Computed values

When Ti on Si's site in Si2N2O in Cmc21 (in its lowest form at each charge) is calculated with DD-r²SCAN (remark: not checked against measurements), the (0/−1) defect level above the top of the valence band is 5.03 eV, the linear pressure coefficient of ε(0/-1) − E_VBM is 30 meV/GPa and the d[E_C − ε(0/-1)]/dP is 33 meV/GPa.